{"formula": "Ru(0001) with a quarter monolayer of atomic oxygen adsorbed at hcp hollows in a (2×2) arrangement", "case": "F atom (bonded to Ru of the surface) of reacted NF3 (split into FN (on Ru) and 2 × F (on Ru)), coverage 0.99 per nm²", "xc": "RPBE ΔSCF on r2SCAN+rVV10 geometries", "remark": "its lab check passed, but had no case like this; other products may be lower", "core-level F 1s binding energy (from the Fermi level, calibrated to one measured line) [eV]": 682.05}
{"formula": "dimerized Si(100) (2×1) with a monolayer of Cl, one on each dimer atom", "case": "F atom (bonded to Si of the surface; F-surface Si 1.60 Å) of reacted F2 (split into 2 × F (on Si)), coverage 0.85 per nm²", "xc": "HSE06 ΔSCF on r2SCAN+rVV10 geometries", "remark": "other products may be lower", "core-level F 1s binding energy (from the vacuum level of the adsorbate-free surface, calibrated to one measured line) [eV]": 691.01}
{"formula": "α-cristobalite SiO2(101) with 4.9 Q³ silanols/nm²", "case": "F atom (in C2F3O2; bonded to C; one of 3 alike) of the adsorbed product of the step OH* + CF3COOH → O2CCF3* + H2O, coverage 0.61 per nm²", "xc": "HSE06 ΔSCF on r2SCAN+rVV10 geometries", "remark": "its lab check passed, but had no case like this; the product may have lower forms", "core-level F 1s binding energy (from the vacuum level of the adsorbate-free surface, calibrated to one measured line) [eV]": 694.14}
{"formula": "clean Ir(111)", "case": "F atom (bonded to Mo; F-Mo 1.84 Å; one of 2 alike) of intact adsorbed MoF6, coverage 0.98 per nm²", "xc": "r2SCAN ΔSCF on r2SCAN+rVV10 geometries", "remark": "its lab check passed, but had no case like this; partly dissociated, with a bond stretched by over 18%", "core-level F 1s binding energy (from the Fermi level, calibrated to one measured line) [eV]": 683.35}
{"formula": "clean TiN(100)", "case": "F atom (in C4F5; bonded to C, and to Ti of the surface) of reacted hexafluorobutadiene (split into C4F5 (on Ti) and F (on Ti)), coverage 0.86 per nm²", "xc": "r2SCAN ΔSCF on r2SCAN+rVV10 geometries", "remark": "its lab check passed, but had no case like this; other products may be lower", "core-level F 1s binding energy (from the Fermi level, calibrated to one measured line) [eV]": 687.57}
{"formula": "amorphous Al2O3 with 7.2 OH per nm²", "case": "F atom (bonded to Al of the surface) of reacted SF4 (split into F2OS (with O from the slab, with no bond to the surface), HF (with H from the slab, with no bond to the surface) and F (on Al)), coverage 0.90 per nm²", "xc": "PBEsol ΔSCF on r2SCAN+rVV10 geometries", "remark": "its lab check passed, but had no case like this; one small patch, and a learned potential made the glass; the surface is metastable, as it has a lower form; other products may be lower", "core-level F 1s binding energy (from the vacuum level of the adsorbate-free surface, calibrated to one measured line) [eV]": 689.96}
{"formula": "hydroxylated monoclinic HfO2(-111), with 2.3 terminal OH and 2.3 bridging OH per nm²", "case": "F atom (bonded to 2 Hf of the surface) of reacted ClF3 (split into ClF2 (on Hf) and F (on Hf)), coverage 0.76 per nm²", "xc": "r2SCAN ΔSCF on r2SCAN+rVV10 geometries", "remark": "its lab check passed, but had no case like this; other products may be lower", "core-level F 1s binding energy (from the vacuum level of the adsorbate-free surface, calibrated to one measured line) [eV]": 689.88}
{"formula": "distorted cubic TaN(100) without adsorbates", "case": "F atom (bonded to Ta of the surface; F-surface Ta 1.91 Å; one of 2 alike) of reacted NF3 (split into N (on Ta) and 3 × F (on Ta)), coverage 0.65 per nm²", "xc": "RPBE ΔSCF on r2SCAN+rVV10 geometries", "remark": "its lab check passed, but had no case like this; the thin slab distorts; the surface is metastable, as it has a lower form; the slab is probably too thin, so it may be 0.4 eV off; other products may be lower", "core-level F 1s binding energy (from the Fermi level, calibrated to one measured line) [eV]": 684.11}
{"formula": "β-Si3N4(0001) (6.0 NH2/nm², 6.0 NH/nm²)", "case": "F atom (bonded to Si of the surface; accepting an H bond from N) of reacted XeF2 (split into Xe (with no bond to the surface), F (with no bond to the surface) and F (on Si)), coverage 0.67 per nm²", "xc": "HSE06 ΔSCF on r2SCAN+rVV10 geometries", "remark": "its lab check passed, but had no case like this; other products may be lower", "core-level F 1s binding energy (from the vacuum level of the adsorbate-free surface, calibrated to one measured line) [eV]": 689.58}
{"formula": "a-InGaZnO4 functionalized with OH at 6.9 groups/nm²", "case": "F atom (bonded to Si, and to In of the surface) of intact adsorbed SiF4, coverage 0.86 per nm²", "xc": "r2SCAN ΔSCF on r2SCAN+rVV10 geometries", "remark": "its lab check passed, but had no case like this; one small patch, and a learned potential made the glass; the surface is metastable, as it has a lower form; a bond of the surface opens", "core-level F 1s binding energy (from the vacuum level of the adsorbate-free surface, calibrated to one measured line) [eV]": 690.39}
{"formula": "polar-face SiO2/4H-SiC interface model 2", "case": "added F atom (bonded to 1 Si at 1.59 Å; 0.7 Å into the amorphous SiO2 from the interface at the Si face (0001) of 4H-SiC) at a Si dangling bond (backed by three C) with added F (charge 0; 0.1 Å into the 4H-SiC from the interface at the Si face (0001) of 4H-SiC) in a stack", "xc": "r2SCAN ΔSCF on HSE06 geometries", "remark": "atoms' shifts narrowly missed their lab check; one small model of the interface", "core-level F 1s binding energy (from the valence band maximum of 4H-SiC, calibrated to one measured line) [eV]": 684.60}
{"formula": "clean RuAl(110)", "case": "F atom (in F3Si; bonded to Si; one of 2 alike) of reacted SiF4 (split into F3Si (on Ru) and F (on Al and Ru)), coverage 1.00 per nm²", "xc": "PBEsol ΔSCF on r2SCAN+rVV10 geometries", "remark": "its lab check passed, but had no case like this; other products may be lower", "core-level F 1s binding energy (from the Fermi level, calibrated to one measured line) [eV]": 685.22}
{"formula": "bare W(110)", "case": "F atom (bonded to Si, and to W of the surface; F-Si 1.70 Å, F-surface W 2.22 Å) of intact adsorbed SiF4, coverage 0.88 per nm²", "xc": "r2SCAN ΔSCF on r2SCAN+rVV10 geometries", "remark": "its lab check passed, but had no case like this; partly dissociated, with a bond stretched by over 18%; at best metastable, as a reacted form is lower", "core-level F 1s binding energy (from the Fermi level, calibrated to one measured line) [eV]": 685.80}
{"formula": "bare, unpassivated (-111) surface of the monoclinic polymorph of ZrO2", "case": "F atom (in F5W; bonded to W; 2.6 Å above the adsorbate-free surface's top heavy atom; one of 2 alike) of reacted WF6 (split into F5W (on O and Zr) and F (on Zr)), coverage 0.75 per nm²", "xc": "PBEsol ΔSCF on r2SCAN+rVV10 geometries", "remark": "its lab check passed, but had no case like this; other products may be lower", "core-level F 1s binding energy (from the vacuum level of the adsorbate-free surface, calibrated to one measured line) [eV]": 689.75}
{"formula": "nitrided SiO2 on (001) silicon", "case": "added F atom (bonded to 1 Si at 1.62 Å; 1.0 Å into the Si from the interface) at a regular Si-Si bond with added F (charge -1; 1.2 Å into the Si from the interface) in a stack", "xc": "HSE06 ΔSCF", "remark": "atoms' shifts narrowly missed their lab check; one small model of the interface; atoms move off their sites", "core-level F 1s binding energy (from the valence band maximum of Si, calibrated to one measured line) [eV]": 684.50}
{"formula": "AlN(0001) with NH3 adsorbed on a quarter of the first-layer Al atoms and NH2 on all the others", "case": "F atom (in CHF2; bonded to C; accepting 2 H bonds from N; one of 2 alike) of reacted CF2 (turned into CHF2 (with H from the slab, on N)), coverage 1.00 per nm²", "xc": "r2SCAN ΔSCF on r2SCAN+rVV10 geometries", "remark": "its lab check passed, but had no case like this; the slab has an unscreened polarization field; the slab's own field lowers the top's lines by roughly 0.55 eV against the substrate's; other products may be lower", "core-level F 1s binding energy (from the vacuum level of the adsorbate-free surface, calibrated to one measured line) [eV]": 690.35}
{"formula": "0.5 ML O(3-fold hollow)/Mo(110)-(2×1)", "case": "F atom (in F3S; bonded to S; F-S 1.55 Å; one of 2 alike) of reacted SF6 (split into F3S (on O) and 3 × F (on Mo)), coverage 0.89 per nm²", "xc": "RPBE ΔSCF on r2SCAN+rVV10 geometries", "remark": "its lab check passed, but had no case like this; other products may be lower", "core-level F 1s binding energy (from the Fermi level, calibrated to one measured line) [eV]": 687.16}
{"formula": "gaseous hexafluoroacetylacetone (enol) (Hhfac)", "case": "F atom (bonded to C; F-C 1.35 Å; one of 3 alike), isolated molecule", "xc": "PBEsol ΔSCF on r2SCAN+rVV10 geometries", "core-level F 1s binding energy (from the vacuum level, calibrated to one measured line) [eV]": 694.38, "core-level F 1s binding-energy shift (relative to F bonded to H in gaseous HF) [eV]": 0.07}
{"formula": "gaseous phosphorus pentafluoride (PF5)", "case": "F atom (bonded to P; F-P 1.54 Å; one of 3 alike), isolated molecule", "xc": "PBEsol ΔSCF on r2SCAN+rVV10 geometries", "core-level F 1s binding energy (from the vacuum level, calibrated to one measured line) [eV]": 695.18, "core-level F 1s binding-energy shift (relative to F bonded to H in gaseous HF) [eV]": 0.87}
{"formula": "gaseous silicon tetrafluoride (SiF4)", "case": "F atom (bonded to Si; one of 4 alike), isolated molecule", "xc": "HSE06 ΔSCF on r2SCAN+rVV10 geometries", "core-level F 1s binding energy (from the vacuum level, calibrated to one measured line) [eV]": 694.55, "core-level F 1s binding-energy shift (relative to F bonded to H in gaseous HF) [eV]": 0.24}
{"formula": "bare CoSi2(111), ending in a Si-Co-Si trilayer", "case": "F atom (bonded to Si of the surface) of reacted CF (split into C (on Si) and F (on Si)), coverage 0.91 per nm²", "xc": "RPBE ΔSCF on r2SCAN+rVV10 geometries", "remark": "its lab check passed, but had no case like this; other products may be lower", "core-level F 1s binding energy (from the Fermi level, calibrated to one measured line) [eV]": 684.90}
{"formula": "non-crystalline HfO2 on top of a single WSe2 monolayer", "case": "added F atom (bonded to 1 Hf at 1.91 Å; 1.3 Å into the amorphous HfO2 from the interface) at an O dangling bond (backed by one Hf) with F in place of the O (charge 0; 1.3 Å into the amorphous HfO2 from the interface) in a stack", "xc": "PBEsol ΔSCF on HSE06+D3(BJ) geometries", "remark": "atoms' shifts narrowly missed their lab check; one small model of the interface", "core-level F 1s binding energy (from the valence band maximum of monolayer WSe2, calibrated to one measured line) [eV]": 683.62}
{"formula": "bare (010) surface of NiSi (space group Pnma, b < a and b < c)", "case": "F atom (bonded to C; one of 2 alike) of intact adsorbed CF2, coverage 0.89 per nm²", "xc": "PBEsol ΔSCF on r2SCAN+rVV10 geometries", "remark": "its lab check passed, but had no case like this; the thin slab distorts; the surface is metastable, as it has a lower form; at best metastable, as a reacted form is lower; a bond of the surface opens", "core-level F 1s binding energy (from the Fermi level, calibrated to one measured line) [eV]": 686.03}
{"formula": "bare TiSi2 (001) substrate (C54 phase)", "case": "F atom (bonded to C, and to Ti of the surface; F-C 1.57 Å, F-surface Ti 2.10 Å; one of 2 alike) of intact adsorbed hexafluorobutadiene, coverage 0.64 per nm²", "xc": "PBEsol ΔSCF on r2SCAN+rVV10 geometries", "remark": "its lab check passed, but had no case like this; the thin slab distorts; the surface is metastable, as it has a lower form; at best metastable, as a reacted form is lower", "core-level F 1s binding energy (from the Fermi level, calibrated to one measured line) [eV]": 685.59}
{"formula": "clean anatase TiO2(101)", "case": "F atom (in C5HF6O2; bonded to C; one of 6 alike) of reacted hexafluoroacetylacetone (enol) (split into C5HF6O2 (on Ti) and H (on O)), coverage 0.86 per nm²", "xc": "PBEsol ΔSCF on r2SCAN+rVV10 geometries", "remark": "its lab check passed, but had no case like this; other products may be lower", "core-level F 1s binding energy (from the vacuum level of the adsorbate-free surface, calibrated to one measured line) [eV]": 693.35}